First-principles data

| formula | space group | system | theory | result | observed |
|---|---|---|---|---|---|
| Cs2TlGaCl3F3 | R3m, No. 160 | - | HSE06@PBE | calculated Eg^dir 2.649 eV | - |
| hafnium germanate (HfGeO4) | I4_1md, No. 109 | - | MACE-MPA-0 (machine-learned potential) | compression modulus 185 GPa | HfGeO4 (I41/a): bulk modulus = 242 GPa |
| ZnGeN2 | Pna21 | on the lattice of ZnSiN2 | HSE06@PBE | calculated energy band gap 3.75 eV | unstrained ZnGeN2 (orthorhombic, Pna21): band gap = 3.3 eV |
| NbW3S8 | Cm, No. 8 | -3% uniaxial deformation along [010] | LDA | electronic density of states near the Fermi level (within about 0.4 eV) 0.324 states/eV per atom | - |
| PbZn5SeTe5 | P3m1, No. 156 | lattice parameters set to CdZn5SeTe5 values | WC | calculated Eg^dir 0.369 eV | - |
| SbFeO3 | R3m, No. 160 | +4.5% uniaxial deformation along [1-100] | LDA | atomic volume 11.4 Å³/atom | - |
| lead scandium niobate (Pb2ScNbO6) | Pmm2, No. 25 | - | r²SCAN+rVV10 | mass density 7.837 g/cm^3; average distance from each atom to its closest neighbor 2.041 Å; unit-cell parameter a 4.014 Å; lattice parameter b 8.073 Å; c-axis lattice parameter 4.239 Å; average nearest-neighbor distance at the 5-coordinate Sc site 2.068 Å | - |
| Pt3PdGeSi3 | Pm | +1% biaxial strain in the (010) plane | PBEsol | electronic density of states near the Fermi level (within about 0.2 eV) 0.248 states/eV per atom; total energy per atom referenced to zero strain 1.883 meV/atom; average of the two in-plane principal stresses (tension taken as positive) 2.141 GPa | - |